amorphous InGaZnO4 of low density (5.24 g/cm³), Ga atom (bonded to 4 O; 3.78 Å from the defect) at an O vacancy with one H 3.1 Å away (charge -1; as H on metal; the missing O was bonded to 1 In, 2 Ga and 1 Zn; the metals nearest to the vacant site are Zn at 1.6 Å, In at 2.0 Å, Ga at 2.3 Å, In at 3.2 Å and Ga at 3.4 Å); LAK on r2SCAN geometries (remark: such values missed their lab check; a learned potential made the glass; it may ionize in a larger cell; metals trap two of the electrons, and in HSE06 such forms are almost never as stable as charge +1); ⁷¹Ga C_Q: 13.7 MHz
In-Ga-O in the amorphous phase (In:Ga at. ratio 1:2), Ga atom (bonded to 4 O; 2.78 Å from the defect) at interstitial H (charge -1; as a hydroxyl; nearest metals Ga at 2.5 Å, In at 2.6 Å, Ga at 2.8 Å, In at 2.9 Å and Ga at 2.9 Å); DFT (r2SCAN) (remark: such values missed their lab check; a learned potential made the glass; metals trap two of the electrons, and in HSE06 such forms are almost never as stable as charge +1; includes a lasting rearrangement of the glass; the sign means little, as η is near 1); ⁷¹Ga C_Q: -11.1 MHz; EFG asymmetry parameter η: 0.92
In-Ga-O in the amorphous phase (In:Ga at. ratio 1:5), Ga atom (bonded to 5 O; 3.92 Å from the defect) at an O vacancy (charge 0; the missing O was bonded to 1 In and 2 Ga; nearest metals Ga at 1.4 Å, In at 1.7 Å, Ga at 2.6 Å, Ga at 3.5 Å and Ga at 3.5 Å); LAK on r2SCAN geometries (remark: such values missed their lab check; a learned potential made the glass; includes a lasting rearrangement of the glass); ⁷¹Ga C_Q: 16.4 MHz
glassy Ga₂O₃, Ga atom (bonded to 4 O; 3.80 Å from the defect) (the lower in coupling of 2 such) at interstitial H (charge +1; as a hydroxyl; nearest metals Ga at 2.4 Å, Ga at 2.4 Å, Ga at 2.5 Å, Ga at 2.5 Å and Ga at 2.6 Å); LAK on r2SCAN geometries (remark: such values missed their lab check; a learned potential made the glass); ⁷¹Ga C_Q: 13.8 MHz